When the Sc-Rh-Cu compound ScRh₂Cu in No. 123 is calculated with r2SCAN+rVV10, the mean atomic volume is 14.2 Å³ per atom.